Calculated properties

DD-PBE0 on HSE06 geometries run on quartz (silica) [P3₂21, no. 154], F atom occupying an O lattice site paired with a Si vacancy defect, charge 0, spin 1/2, about C1 symmetry, nucleus: O with 2 Si at 1.61 to 1.62 Å, 2.52 Å from the atom with the most spin finished: isotropic ¹⁷O HFCC = -5.20 MHz, axial component of the ¹⁷O hyperfine tensor, (A∥ − A_iso)/2 = -8.36 MHz, oxygen-17 quadrupole coupling constant (QCC) = -5.27 MHz, atomic spin population (Voronoi partitioning) = 0.041 electrons
ωB97M(2) with measured sublimation enthalpies run on reaction Ir(C2H4)2Cp(g) + 5/4 CH3OH(g) → Ir(s) + 9/2 C2H4(g) + 5/4 CO(g) (remark: the same calculation in ωB97M-V missed its lab check) finished: 298 K reaction enthalpy = 2.09 eV
r2SCAN-D4/SMD//B3LYP-D4 with 12 explicit outer waters run on displacement of one H₂O from [Co(H₂O)₆]²⁺(aq) by C₆H₄N₃⁻(aq) to form [Co(C₆H₄N₃)(H₂O)₅]⁺(aq), ligand, in any protonation state: benzotriazole (remark: the same calculation in ωB97M-V/SMD missed its lab check; the method's mean absolute error on like measurements is 1.9 log units) finished: decadic logarithm of the complexation constant at 25 °C = 4.5
DFT-r2SCAN run on amorphous oxide of In and Zn in the atomic ratio 1:3, O atom (bonded to 1 In and 3 Zn; 2.95 Å from the defect) at an O vacancy (charge +2; the missing O was bonded to 2 In and 1 Zn; nearest metals In at 2.3 Å, Zn at 2.3 Å, In at 2.7 Å, Zn at 2.8 Å and Zn at 2.9 Å) (remark: not checked against measurements; a learned potential made the glass; without the cell's charged background, about 0.2 eV higher per unit of positive charge; with the core hole its sign may differ) finished: initial-state oxygen 1s core-electron binding energy minus its mean value in the film without defects = 0.16 eV, initial-state ΔBE(O 1s) vs. the same atom without the defect = -0.14 eV
RPBE//rev-vdW-DF2 run on the reaction CHC* → CH* + C* on Si-terminated MnP-type RhSi(011) (axes b < a < c) (remark: not checked against measurements) finished: reaction energy relative to isolated adsorbed species, without coadsorbate interactions = 1.51 eV
DFT-r2SCAN run on amorphous oxide of In and Ga in the atomic ratio 1:2, O atom (neighbours Ga at 1.80 Å (which has 4 O), Ga at 1.83 Å (4 O), In at 2.22 Å (4 O); 3.0 Å from the defect) at an O vacancy (charge 0; the missing O was bonded to 1 In and 3 Ga; nearest metals In at 1.8 Å, Ga at 1.9 Å, Ga at 2.3 Å, Ga at 2.3 Å and Ga at 3.2 Å) (remark: such values missed their lab check; a learned potential made the glass) finished: ¹⁷O QCC (C_Q) = 4.90 MHz, η (EFG) = 0.41
DFT-r2SCAN run on amorphous In-Ga oxide (In:Ga = 1:1), O atom (bonded to 2 In and 1 Ga; 3.21 Å from the defect) at an O vacancy (charge 0; the missing O was bonded to 1 In and 2 Ga; nearest metals Ga at 1.4 Å, Ga at 1.6 Å, In at 2.6 Å, In at 3.8 Å and In at 3.9 Å) (remark: such values missed their lab check; a learned potential made the glass) finished: ¹⁷O QCC (C_Q) = 5.50 MHz, η (EFG) = 0.56
DFT-r2SCAN run on N at the Σ3(111)[1-10] symmetric tilt CTB of fcc Rh, interstitial, 1.33 solute atoms per nm² (remark: the solute's site lies off the boundary plane) finished: minimum N-Rh internuclear distance = 2.00 angstrom, N solute Bader net charge = -0.91 e, change in grain boundary normal expansion with respect to the clean boundary = 0.06 angstrom
ωB97M-V//ωB97X-D3(BJ) run on gaseous C6F5, name: pentafluorophenyl radical (remark: not checked against measurements) finished: vertical EA = 2.84 eV, VDE of the anion = 3.56 eV
DFT-PBEsol run on the Σ83 (735)[11-2] symmetric tilt grain boundary in diamond-cubic Ge (remark: not checked against measurements; may depend on the cell's size) finished: specific grain boundary energy = 0.663 J/m2
r2SCAN+rVV10 run on F-substituted, OH-terminated amorphous InGaZnO₄ (rearranged, 1.7 OH nm⁻² replaced), 1.16 nm² cell (remark: from a provisional projection; one patch of a glass that a learned potential made) finished: avg. ICOHP (In–O back bonds, intact), before modification, surface In binding 1 added F = -3.20 eV, post-modification mean ICOHP of surviving back bonds to O at surface In bonded to 1 added F = -3.15 eV
PBE0-D3(BJ)//ωB97X-D3(BJ) run on gas-phase ion-pair formation e⁻ + ZnMe(GeH3) → ZnMe⁺ + GeH3⁻ + e⁻ (remark: not checked against measurements) finished: 0 K thermochemical limit for the reaction = 8.58 eV
rev-vdW-DF2 run on 2×1-reconstructed (100) face of silicon with each row consisting of identically oriented NH₂–Si–Si–H dimers, band of the N-H stretch of weakly hydrogen-bonded NH bonded to Mo and Si (one mode per cell) at the reacting site after the step N-H* + MoO2Cl2 → N-MoO2Cl* + HCl, 1.2 nm² cell (remark: the product may have lower forms) finished: average bond length for the stretching mode = 1.048 angstrom
r2SCAN + SOC + Boltzmann transport with a constant mean free path run on Hf₂Si (dihafnium silicide) [I4/mcm, no. 140], r2SCAN structure (remark: not checked against measurements) finished: three-axis average of the transverse orbital MR at a field-mean free path product of 100 T nm = 2.2 %, three-axis average of the transverse orbital MR at a field-mean free path product of 1000 T nm = 63 %, relative resistivity change from orbital motion in a longitudinal magnetic field, averaged over three axes at Bℓ = 100 T nm = 0.83 %, relative resistivity change from orbital motion in a longitudinal magnetic field, averaged over three axes at Bℓ = 1000 T nm = 15 %
TASK run on N vacancy near the interface of Si₃N₄ deposited on the polar faces of Al₀.₂₅Ga₀.₇₅N, 1.4 Å into the amorphous Si3N4 from interface 2, the N face, (000-1), of Al0.25Ga0.75N against Si3N4, at a site bonded to 3 Si (remark: one site in one model; not converged with the cell's size; the same calculation in HSE06 missed its lab check) finished: defect transition level (+1/-1) above E_V of Al₀.₂₅Ga₀.₇₅N = 2.56 eV
DFT-r2SCAN run on AlN (aluminum nitride) [P6₃mc, no. 186], (11-20)-oriented surface, wurtzite structure, 18.6 Å slab, relaxed in the 1×1 cell, cut between atomic planes 1.55 Å apart, with Al and N outermost on both sides, for the Al atom 1.49 Å below the outermost atom finished: outward displacement from the ideal bulk position = 0.05 angstrom, magnitude of the lateral shift from the unrelaxed bulk position = 0.01 angstrom, Bader charge = 2.41 e, shortest aluminum-nitrogen distance = 1.85 angstrom
rev-vdW-DF2 run on SiH₃ overlayer on Ru(10-11), 0.93 nm² cell (remark: at best metastable in rev-vdW-DF2) finished: average formation energy per adsorbed species at 1.1 per square nanometre, relative to SiH₄ and H₂ in the gas phase = -2.59 eV, average formation energy per adsorbed species at 2.2 per square nanometre, relative to SiH₄ and H₂ in the gas phase = -2.55 eV, average formation energy per adsorbed species at 3.2 per square nanometre, relative to SiH₄ and H₂ in the gas phase = -2.50 eV, average formation energy per adsorbed species at 4.3 per square nanometre, relative to SiH₄ and H₂ in the gas phase = -2.45 eV, average formation energy per adsorbed species at 5.4 per square nanometre, relative to SiH₄ and H₂ in the gas phase = -2.26 eV, average formation energy per adsorbed species at 6.5 per square nanometre, relative to SiH₄ and H₂ in the gas phase = -1.77 eV
ωB97M-V//ωB97X-D3(BJ) run on gas-phase dissociative ionization e⁻ + AlMe2(CH2SiMe3) → AlMe2 + CH2SiMe3⁺ (rearranged) + 2 e⁻ (remark: not checked against measurements) finished: 0 K thermochemical limit for the reaction = 10.06 eV
r2SCAN+rVV10 run on free-standing HfO₂ slab (parent phase: polar orthorhombic Pca21, orientation: (101), cation layers: 6), polar axis c, with 1 × (F⁻ added on the positive face and O replaced by F on the negative face) per 36 Å² cell (remark: not checked against measurements) finished: surface energy γ (mean of both faces, relative to the crystal and free HF and H2O at 0 K) = 1.37 J/m2, E_form referenced to monoclinic P21/c bulk and free molecular HF and H₂O at 0 K = 564.2 meV per cation, parent bulk phase energy with the monoclinic (P21/c) bulk set to zero = 44.8 meV per cation, energy change ΔE on adding charges to the faces of the bare film by uptake of HF and loss of H₂O (per pair, negative when favoured) = -4.414 eV, vacuum-level shift on going from the negatively to the positively polarised face = -0.41 eV, IP − IP_bare (each from the bulk valence band edge and averaged over both faces) = 0.81 eV
DFT-r2SCAN run on 4H-silicon carbide, Pt atom occupying a Si lattice site, on the hexagonal site of Si, net spin 0 μB at charge +2 and 1 μB at charge +1 (remark: such values missed their lab check) finished: spectral width of the emission at T = 0 K (e⁻ capture, initial q = +2) = 0.34 eV
rev-vdW-DF2 run on clean Cu₂O(111), ordered monolayer of the alcohol C10H5F17O (R-OH → RO* + H*, R = 1H,1H,2H,2H-perfluorodecyl, H* on a surface anion), 2.15 molecules per nm², 2 per cell (remark: a non-stoichiometric surface may be more stable; protons moved, so the layer isn't quite the equation's product; includes a rearrangement of the surface) finished: total number of gauche linkages in the tails = 0 per cell, average number of bonds to the surface = 1 per molecule, mean bond length between adsorbate O and surface Cu = 1.94 angstrom
RPBE on r2SCAN geometries run on substitutional Rh on the Ti site in amorphous Ti₄₇N₃₃O₂₀, mean over sites (remark: not checked against measurements; a learned potential made the glass; some hops don't start from their lowest state; sites were chosen for an easy hop of the host's atom) finished: attractive interaction energy with a neighbouring Ti vacancy (negative if repulsive) = -0.34 eV, activation barrier for a jump into an adjacent vacant Ti site = 0.67 eV, ΔQ relative to Ti self-diffusion (ΔE_m − E_b, vacancy mechanism, E_b > 0 for attraction) = 0.06 eV
harmonic transition-state theory on RPBE//rev-vdW-DF2 run on SiHBr₃* dissociation to SiHBr₂* + Br* at the (110) surface of molybdenum (remark: it probably has a faster way to split; the reactant is unbound in this method, so this means little) finished: log10 of the rate constant of the forward reaction in s⁻¹ at 200 °C = 12.4, log10 of the rate constant of the forward reaction in s⁻¹ at 300 °C = 12.4, log10 of the rate constant of the forward reaction in s⁻¹ at 400 °C = 12.4
DFT-PBEsol run on Fe (iron) [Im-3m, no. 229], (100)-oriented surface, 15.3 Å slab, relaxed in the 1×1 cell, cut between atomic planes 1.39 Å apart, for the Fe atom 1.37 Å below the outermost atom finished: outward displacement from the ideal bulk position = 0.02 angstrom, magnitude of the lateral shift from the unrelaxed bulk position = 0.00 angstrom, Bader charge = -0.08 e, nearest-neighbour Fe-Fe distance = 2.402 angstrom, magnetic moment on the atom = 2.19 μB